DFT results

Ca-Ta co-doped h-BN-like AlN (4.17% Ca, 2.08% Ta of cation sites), constrained to be planar, stress-free, Al45Ca2TaN48 SQS supercell, one configuration / r2SCAN (remark: not checked against measurements) / energy relative to the wurtzite phase 209.9 meV per formula unit
layered hexagonal (held flat) GaN with Zr on 6.25% of the cation sites and compensating vacancies on 2.08% of the cation sites, stress-free, one quasi-random Ga44Zr3N48 cell / HSE06 on r²SCAN+rVV10 geometries (remark: not checked against measurements) / energy relative to the wurtzite phase 380.7 meV per formula unit
rock salt AlN with Zn on 8.33% of the cation sites and V on 4.17% of the cation sites, stress-free, one quasi-random Al42Zn4V2N48 cell / PBEsol (remark: the same calculation in r2SCAN+rVV10 missed its lab check) / energy relative to the wurtzite phase 259.8 meV per formula unit
zinc blende GaN doped with 25% Sc on the cation sites, stress-free, Ga36Sc12N48 SQS supercell, one configuration / r2SCAN (remark: not checked against measurements) / energy relative to the wurtzite phase 60.8 meV per formula unit
zinc blende AlN doped with 8.33% La on the cation sites, stress-free, Al44La4N48 SQS supercell, one configuration / PBEsol (remark: not checked against measurements) / energy relative to the wurtzite phase 87.9 meV per formula unit
layered hexagonal (held flat) AlN with compensating vacancies on 2.08% of the cation sites and compensating vacancies on 2.08% of the N sites, fully relaxed Al47N47 supercell / r2SCAN (remark: not checked against measurements) / energy relative to the wurtzite phase 175.1 meV per formula unit
layered hexagonal (held flat) ZnO with Na on 16.7% of the cation sites and Al on 16.7% of the cation sites, stress-free, one quasi-random Zn32Na8Al8O48 cell / r²SCAN+rVV10 (remark: not checked against measurements) / energy relative to the wurtzite phase 64.0 meV per formula unit
layered hexagonal phase of Ga0.75Sc0.25N with an yttrium cation fraction of 2.08%, constrained to stay flat, stress-free, Ga35Sc12YN48 SQS supercell, one configuration / r²SCAN+rVV10 (remark: not checked against measurements) / energy relative to the wurtzite phase 257.8 meV per formula unit
Al0.75Sc0.25N in the zinc blende structure with beryllium occupying 6.25% of the cation sites and compensating vacancies at 2.08% of the nitrogen sites, stress-free, Al33Sc12Be3N47 SQS supercell, one configuration / HSE06 on r²SCAN+rVV10 geometries (remark: not checked against measurements) / energy relative to the wurtzite phase 102.9 meV per formula unit
zinc blende AlN doped with 12.5% Sc on the cation sites, stress-free, Al42Sc6N48 SQS supercell, one configuration / HSE06 on r²SCAN+rVV10 geometries (remark: not checked against measurements) / energy relative to the wurtzite phase 71.5 meV per formula unit
layered hexagonal (held flat) GaN with In on 16.7% of the cation sites, stress-free, one quasi-random Ga40In8N48 cell / PBEsol (remark: not checked against measurements) / energy relative to the wurtzite phase 439.3 meV per formula unit
rock salt GaN with Mg on 25% of the cation sites and Hf on 25% of the cation sites, stress-free, one quasi-random Ga24Mg12Hf12N48 cell / PBEsol (remark: the same calculation in r2SCAN+rVV10 missed its lab check) / energy relative to the wurtzite phase 161.2 meV per formula unit
layered hexagonal GaN with Hf donors on 6.25% of the cation sublattice and compensating metal-site vacancies on 2.08% of it, flat layers imposed, stress-free, Ga44Hf3N48 SQS supercell, one configuration / HSE06 on r²SCAN+rVV10 geometries (remark: not checked against measurements) / energy relative to the wurtzite phase 382.2 meV per formula unit
rocksalt-structured Al0.83Sc0.17N with substitutional Ga at a cation fraction of 8.33%, stress-free, Al36Sc8Ga4N48 SQS supercell, one configuration / LDA (remark: the same calculation in r2SCAN+rVV10 missed its lab check) / energy relative to the wurtzite phase 155.9 meV per formula unit
layered hexagonal phase of Al0.75Sc0.25N with an indium cation fraction of 16.7%, constrained to stay flat, stress-free, Al28Sc12In8N48 SQS supercell, one configuration / LDA (remark: not checked against measurements) / energy relative to the wurtzite phase 137.3 meV per formula unit
rock-salt AlN co-doped with 25 at.% Ca and 25 at.% Hf (cation basis), stress-free, Al24Ca12Hf12N48 SQS supercell, one configuration / PBEsol (remark: the same calculation in r2SCAN+rVV10 missed its lab check) / energy relative to the wurtzite phase 22.3 meV per formula unit
layered hexagonal (held flat) AlN with Be on 16.7% of the cation sites and Hf on 16.7% of the cation sites, stress-free, one quasi-random Al32Be8Hf8N48 cell / PBEsol (remark: not checked against measurements) / energy relative to the wurtzite phase 131.5 meV per formula unit
zinc blende Zn0.67Mg0.33O with Sn on 2.08% of the cation sites and compensating vacancies on 2.08% of the cation sites, stress-free, one quasi-random Zn30Mg16SnO48 cell / r²SCAN+rVV10 (remark: not checked against measurements) / energy relative to the wurtzite phase 40.7 meV per formula unit
rock-salt GaN co-doped with 12.5 at.% Zn and 4.17 at.% Mo (cation basis), stress-free, Ga40Zn6Mo2N48 SQS supercell, one configuration / PBEsol (remark: the same calculation in r2SCAN+rVV10 missed its lab check) / energy relative to the wurtzite phase 710.9 meV per formula unit
layered hexagonal phase of Ga0.75Sc0.25N with an yttrium cation fraction of 16.7%, constrained to stay flat, stress-free, Ga28Sc12Y8N48 SQS supercell, one configuration / r2SCAN (remark: not checked against measurements) / energy relative to the wurtzite phase 173.9 meV per formula unit
AlN:Zn (rock salt, 12.5 cation% Zn, 4.17% of N sites vacant for charge compensation), stress-free, Al42Zn6N46 SQS supercell, one configuration / r2SCAN (remark: the same calculation in r2SCAN+rVV10 missed its lab check) / energy relative to the wurtzite phase 371.5 meV per formula unit
zinc blende AlN doped with 16.7% La on the cation sites, stress-free, Al40La8N48 SQS supercell, one configuration / PBEsol (remark: not checked against measurements) / energy relative to the wurtzite phase 55.1 meV per formula unit
zinc blende GaN with Mg on 25% of the cation sites and Si on 25% of the cation sites, stress-free, one quasi-random Ga24Mg12Si12N48 cell / PBEsol (remark: not checked against measurements) / energy relative to the wurtzite phase 24.7 meV per formula unit
sphalerite-structure GaN:(Zn,Ti) with 8.33 at.% Zn and 8.33 at.% Ti relative to all cations, stress-free, Ga40Zn4Ti4N48 SQS supercell, one configuration / PBEsol (remark: not checked against measurements) / energy relative to the wurtzite phase -2.1 meV per formula unit